DFT results

## InAlP$_2$ (space group P$\bar{4}$m2, #115), rhodium on the indium site
r2SCAN meta-GGA results
remark: this charge state isn't settled
nearest-neighbour Rh–P distance, charge state 0: 2.32 Å
Rh dopant offset from the lattice site at q = 0: 0.03 Å
nearest-neighbour Rh–P distance, charge state -1: 2.31 Å
Rh dopant offset from the lattice site at q = -1: 0.03 Å
nearest-neighbour Rh–P distance, charge state -2: 2.34 Å
Rh dopant offset from the lattice site at q = -2: 0.03 Å